Simulation summary

DFT-PBE predicts that FeHoBS in No. 129 (spin-restricted) has an incompressibility of 92 GPa.
DFT (r2SCAN) predicts that Be₇Ni₂Co in No. 123 has an incompressibility of 164 GPa.
DFT (r2SCAN) gives VCd₂BiO₆ in No. 36 an incompressibility of 104 GPa.
DFT (r2SCAN) predicts that Al₄Cu₃YO₁₂ in No. 204 has an incompressibility of 234 GPa.